Computed values

Stillinger-Weber (force field) predicts that a 2D sheet of Mo4Te7Se (remark: doubtful: the cell and its end members may not have kept one structure) has an enthalpy of mixing from the two-dimensional end members MoSe2 and MoTe2 of the same structure type of 8.745 meV/atom.